Calculated properties

LaCuAlGa2 (Fmm2) / optB88-vdW (remark: doubtful: it includes the strain energy of another functional's geometry) / ΔH_mix relative to LaCuGa₃ (I4mm) and LaCuAl₃ (I4mm): 22.19 meV atom⁻¹